DFT results

r2SCAN gives C on Si's site next to a vacancy of Si in 4H-SiC (P63mc) (4H polytype, charge -1, Cs symmetry, local vibrational mode: the highest of 3, mostly of atoms other than the defect's C, in a phonon gap) (remark: its lab check passed, but had no case like this; the ground state's spin is unsure) an isotope shift of the harmonic wavenumber (¹³C in place of ¹²C at the defect's C) of -1.0 cm-1.